Task: estimate the DFT-PBEsol result for Rh_3 cluster on α-cristobalite SiO2(101) functionalized with F at 4.9 per nm² (lowest-energy geometry found, no chemical reaction with the support) (remark: the same calculation in r2SCAN+rVV10 missed its lab check; an atom lies within the surface; rests on an intact structure that is metastable against reacting with the surface; the flat form isn't level).
Answer: average adatom–adatom binding energy per atom of the cluster, isolated-adatom reference (positive = attractive) 1.45 eV and dissociation energy for loss of one atom as an isolated adatom 3.14 eV

Q: What does RPBE give for Au ad-cluster of 6 atoms on Ti(0001) (lowest-energy geometry found, no chemical reaction with the support) (remark: the same calculation in r2SCAN+rVV10 missed its lab check; the slab's magnetism may be an artefact)?
A: The average adatom–adatom binding energy per atom of the cluster, isolated-adatom reference (positive = attractive) is -0.04 eV, the dissociation energy for loss of one atom as an isolated adatom is -0.01 eV, the formation energy per atom relative to the bulk metal is -1.15 eV, the per-atom atomisation energy of the adsorbed cluster into gas-phase atoms, leaving the clean slab is 3.61 eV, the energy required to break up into separate 4- and 2-atom clusters on the surface is -0.21 eV and the energy required to break up into separate 3- and 3-atom clusters on the surface is -0.10 eV.

Q: What does DFT-PBEsol give for Al cluster with 5 atoms on a free-standing MoS2 single layer containing V_S at one in 16 top S sites (lowest-energy geometry found, no chemical reaction with the support) (remark: the same calculation in r2SCAN+rVV10 missed its lab check; each separated part has a vacancy of its own)?
A: The average adatom–adatom binding energy per atom of the cluster, isolated-adatom reference (positive = attractive) is 0.04 eV, the dissociation energy for loss of one atom as an isolated adatom is -0.48 eV and the energy required to break up into separate 3- and 2-atom clusters on the surface is -0.92 eV.

Q: What does DFT-PBEsol give for Ta5 cluster adsorbed on clean TaC(100) (lowest-energy geometry found, no chemical reaction with the support) (remark: the same calculation in r2SCAN+rVV10 missed its lab check)?
A: The average adatom–adatom binding energy per atom of the cluster, isolated-adatom reference (positive = attractive) is 1.79 eV, the dissociation energy for loss of one atom as an isolated adatom is 1.40 eV, the formation energy per atom relative to the bulk metal is 1.37 eV and the per-atom atomisation energy of the adsorbed cluster into gas-phase atoms, leaving the clean slab is 7.56 eV.

Q: What does DFT-PBEsol give for the m-HfO2(-111)-supported Au_4 cluster (bare support) (lowest-energy geometry found, no chemical reaction with the support) (remark: the same calculation in r2SCAN+rVV10 missed its lab check; the flat form isn't level)?
A: The average adatom–adatom binding energy per atom of the cluster, isolated-adatom reference (positive = attractive) is 1.32 eV, the dissociation energy for loss of one atom as an isolated adatom is 2.18 eV, the formation energy per atom relative to the bulk metal is 1.16 eV, the per-atom atomisation energy of the adsorbed cluster into gas-phase atoms, leaving the clean slab is 2.57 eV and the energy required to break up into separate 2- and 2-atom clusters on the surface is 0.66 eV.

Q: What does r2SCAN+rVV10 give for Ag ad-cluster of 5 atoms on Ru(0001) (lowest-energy geometry found, no chemical reaction with the support) (remark: this method missed its lab check; the program warned about an electronic state)?
A: The average adatom–adatom binding energy per atom of the cluster, isolated-adatom reference (positive = attractive) is 0.17 eV, the dissociation energy for loss of one atom as an isolated adatom is 0.29 eV, the formation energy per atom relative to the bulk metal is -0.01 eV, the per-atom atomisation energy of the adsorbed cluster into gas-phase atoms, leaving the clean slab is 3.18 eV and the energy required to break up into separate 3- and 2-atom clusters on the surface is 0.39 eV.

Q: What does r2SCAN+rVV10 give for a 3-atom copper cluster supported on β-Si3N4(10-10) bearing 4.5 NH2 and 4.5 NH per square nanometre (lowest-energy geometry found, no chemical reaction with the support) (remark: this method missed its lab check; may include a change of the surface itself)?
A: The average adatom–adatom binding energy per atom of the cluster, isolated-adatom reference (positive = attractive) is 1.04 eV.

Task: estimate the r2SCAN+rVV10 result for Al5 cluster adsorbed on clean TiN(100) (lowest-energy geometry found, no chemical reaction with the support) (remark: this method missed its lab check; a larger cell may hold a lower, longer shape).
Answer: average adatom–adatom binding energy per atom of the cluster, isolated-adatom reference (positive = attractive) 0.57 eV, dissociation energy for loss of one atom as an isolated adatom 0.43 eV, formation energy per atom relative to the bulk metal 0.33 eV, per-atom atomisation energy of the adsorbed cluster into gas-phase atoms, leaving the clean slab 3.41 eV and energy required to break up into separate 3- and 2-atom clusters on the surface 0.67 eV

Task: estimate the rev-vdW-DF2 result for a 2-atom Al cluster on the bare α-Al2O3(0001) surface (lowest-energy geometry found, no chemical reaction with the support) (remark: the same calculation in r2SCAN+rVV10 missed its lab check).
Answer: average adatom–adatom binding energy per atom of the cluster, isolated-adatom reference (positive = attractive) -0.01 eV, dissociation energy for loss of one atom as an isolated adatom -0.02 eV, formation energy per atom relative to the bulk metal 0.73 eV and per-atom atomisation energy of the adsorbed cluster into gas-phase atoms, leaving the clean slab 2.61 eV

Task: estimate the r2SCAN+rVV10 result for Nb ad-cluster of 2 atoms on Cu(111) (lowest-energy geometry found, no chemical reaction with the support) (remark: this method missed its lab check).
Answer: average adatom–adatom binding energy per atom of the cluster, isolated-adatom reference (positive = attractive) 1.17 eV, dissociation energy for loss of one atom as an isolated adatom 2.35 eV, formation energy per atom relative to the bulk metal 2.16 eV and per-atom atomisation energy of the adsorbed cluster into gas-phase atoms, leaving the clean slab 4.60 eV

Q: What does r2SCAN+rVV10 give for Ti4 cluster adsorbed on clean GaN(10-10) (lowest-energy geometry found, no chemical reaction with the support) (remark: this method missed its lab check; a much lower form may have been missed; rests on an intact structure that is metastable against reacting with the surface; the flat form isn't level)?
A: The average adatom–adatom binding energy per atom of the cluster, isolated-adatom reference (positive = attractive) is 0.00 eV, the dissociation energy for loss of one atom as an isolated adatom is -0.30 eV, the formation energy per atom relative to the bulk metal is 0.49 eV, the per-atom atomisation energy of the adsorbed cluster into gas-phase atoms, leaving the clean slab is 4.39 eV and the energy required to break up into separate 2- and 2-atom clusters on the surface is -0.67 eV.

Q: What does HSE06+D3(BJ)//r2SCAN+rVV10 give for a 2-atom Mn cluster on the bare, p(2×2)-reconstructed Ge(100) surface with buckled dimers (lowest-energy configuration found, surface reaction allowed) (remark: the same calculation in r2SCAN+rVV10 missed its lab check; an atom lies within the surface; it reacts with the surface, and a lower structure may well be missing; its magnetic state differs between methods)?
A: The average adatom–adatom binding energy per atom of the cluster, isolated-adatom reference (positive = attractive) is -0.06 eV.

Q: What does rev-vdW-DF2 give for a 2-atom Au cluster on the bare, p(2×2)-reconstructed Si(100) surface with buckled dimers (lowest-energy geometry found, no chemical reaction with the support) (remark: the same calculation in r2SCAN+rVV10 missed its lab check; may include a change of the surface itself; a much lower form may have been missed)?
A: The average adatom–adatom binding energy per atom of the cluster, isolated-adatom reference (positive = attractive) is 0.05 eV, the dissociation energy for loss of one atom as an isolated adatom is 0.10 eV, the formation energy per atom relative to the bulk metal is -0.02 eV and the per-atom atomisation energy of the adsorbed cluster into gas-phase atoms, leaving the clean slab is 3.39 eV.

Q: What does DFT-PBEsol give for a 5-atom Rh cluster on bare cubic TaN(100), distorted (lowest form found, unreacted with the surface) (remark: the same calculation in r2SCAN+rVV10 missed its lab check; a larger cell may hold a lower, longer shape; rests on an intact structure that is metastable against reacting with the surface; a soft, vacancy-free slab, unlike the real crystal)?
A: The average adatom–adatom binding energy per atom of the cluster, isolated-adatom reference (positive = attractive) is 0.44 eV, the dissociation energy for loss of one atom as an isolated adatom is 0.72 eV, the formation energy per atom relative to the bulk metal is 1.00 eV, the per-atom atomisation energy of the adsorbed cluster into gas-phase atoms, leaving the clean slab is 5.68 eV and the energy required to break up into separate 3- and 2-atom clusters on the surface is 0.91 eV.

Task: estimate the rev-vdW-DF2 result for a 2-atom Co cluster on single-layer hexagonal BN (lowest-energy geometry found, no chemical reaction with the support) (remark: the same calculation in r2SCAN+rVV10 missed its lab check; a cluster changed between flat and heaped in this method).
Answer: average adatom–adatom binding energy per atom of the cluster, isolated-adatom reference (positive = attractive) 1.25 eV, dissociation energy for loss of one atom as an isolated adatom 2.50 eV, formation energy per atom relative to the bulk metal 3.35 eV and per-atom atomisation energy of the adsorbed cluster into gas-phase atoms, leaving the clean slab 1.82 eV

Q: What does r2SCAN+rVV10 give for a 2-atom Rh cluster on bare bixbyite In2O3(111) (lowest-energy configuration found, surface reaction allowed) (remark: this method missed its lab check; it reacts with the surface, and a lower structure may well be missing)?
A: The average adatom–adatom binding energy per atom of the cluster, isolated-adatom reference (positive = attractive) is 0.60 eV, the formation energy per atom relative to the bulk metal is 2.25 eV and the per-atom atomisation energy of the adsorbed cluster into gas-phase atoms, leaving the clean slab is 3.53 eV.

Task: estimate the HSE06+D3(BJ)//r2SCAN+rVV10 result for a cluster of 6 rhodium atoms on the otherwise adsorbate-free (110) face of rutile TiO2 (lowest-energy geometry found, no chemical reaction with the support) (remark: the same calculation in r2SCAN+rVV10 missed its lab check; depends on the slab's thickness).
Answer: average adatom–adatom binding energy per atom of the cluster, isolated-adatom reference (positive = attractive) 0.87 eV, per-atom atomisation energy of the adsorbed cluster into gas-phase atoms, leaving the clean slab 3.22 eV and energy required to break up into separate 4- and 2-atom clusters on the surface 1.33 eV

Task: estimate the r2SCAN+rVV10 result for a 6-atom Sb cluster on graphene (lowest form found, unreacted with the surface) (remark: this method missed its lab check).
Answer: average adatom–adatom binding energy per atom of the cluster, isolated-adatom reference (positive = attractive) 2.16 eV, dissociation energy for loss of one atom as an isolated adatom 2.66 eV, per-atom atomisation energy of the adsorbed cluster into gas-phase atoms, leaving the clean slab 2.33 eV, energy required to break up into separate 4- and 2-atom clusters on the surface 1.27 eV and energy required to break up into separate 3- and 3-atom clusters on the surface 2.64 eV

Q: What does r2SCAN+rVV10 give for Sn_4 on clean tetragonal W2N(001) (β-Mo2N structure) (lowest-energy geometry found, no chemical reaction with the support) (remark: this method missed its lab check; the slab's magnetism may be an artefact; the surface is metastable, as it has a lower form)?
A: The average adatom–adatom binding energy per atom of the cluster, isolated-adatom reference (positive = attractive) is -0.31 eV, the per-atom atomisation energy of the adsorbed cluster into gas-phase atoms, leaving the clean slab is 4.63 eV and the energy required to break up into separate 2- and 2-atom clusters on the surface is 0.87 eV.

Task: estimate the DFT-PBEsol result for Ag ad-cluster of 3 atoms on W(110) (lowest-energy geometry found, no chemical reaction with the support) (remark: the same calculation in r2SCAN+rVV10 missed its lab check).
Answer: average adatom–adatom binding energy per atom of the cluster, isolated-adatom reference (positive = attractive) 0.09 eV, dissociation energy for loss of one atom as an isolated adatom 0.17 eV, formation energy per atom relative to the bulk metal -0.11 eV and per-atom atomisation energy of the adsorbed cluster into gas-phase atoms, leaving the clean slab 3.20 eV

Task: estimate the rev-vdW-DF2 result for the Ir_3 cluster on H-terminated 4H-SiC(0001) (one H per top-layer Si atom) (lowest-energy configuration found, surface reaction allowed) (remark: the same calculation in r2SCAN+rVV10 missed its lab check; it reacts with the surface, and a lower structure may well be missing).
Answer: average adatom–adatom binding energy per atom of the cluster, isolated-adatom reference (positive = attractive) 0.85 eV, formation energy per atom relative to the bulk metal 1.98 eV and per-atom atomisation energy of the adsorbed cluster into gas-phase atoms, leaving the clean slab 5.73 eV

Task: estimate the rev-vdW-DF2 result for a 3-atom W cluster on bare MgO(100) (lowest form found, unreacted with the surface) (remark: the same calculation in r2SCAN+rVV10 missed its lab check; a lower structure may have been missed; the flat form isn't level).
Answer: average adatom–adatom binding energy per atom of the cluster, isolated-adatom reference (positive = attractive) 2.80 eV, dissociation energy for loss of one atom as an isolated adatom 4.16 eV, formation energy per atom relative to the bulk metal 4.26 eV and per-atom atomisation energy of the adsorbed cluster into gas-phase atoms, leaving the clean slab 4.47 eV

Task: estimate the rev-vdW-DF2 result for Au_4 cluster on monolayer WSe2 (lowest-energy geometry found, no chemical reaction with the support) (remark: the same calculation in r2SCAN+rVV10 missed its lab check).
Answer: average adatom–adatom binding energy per atom of the cluster, isolated-adatom reference (positive = attractive) 1.20 eV, dissociation energy for loss of one atom as an isolated adatom 1.96 eV, formation energy per atom relative to the bulk metal 1.31 eV, per-atom atomisation energy of the adsorbed cluster into gas-phase atoms, leaving the clean slab 2.06 eV and energy required to break up into separate 2- and 2-atom clusters on the surface 1.09 eV

Q: What does rev-vdW-DF2 give for a 6-atom W cluster on bare AlN(10-10) (lowest form found, unreacted with the surface) (remark: the same calculation in r2SCAN+rVV10 missed its lab check; a larger cell may hold a lower, longer shape; the flat form isn't level)?
A: The average adatom–adatom binding energy per atom of the cluster, isolated-adatom reference (positive = attractive) is 2.61 eV, the dissociation energy for loss of one atom as an isolated adatom is 3.40 eV, the formation energy per atom relative to the bulk metal is 2.38 eV, the per-atom atomisation energy of the adsorbed cluster into gas-phase atoms, leaving the clean slab is 6.36 eV, the energy required to break up into separate 4- and 2-atom clusters on the surface is 3.73 eV and the energy required to break up into separate 3- and 3-atom clusters on the surface is 3.50 eV.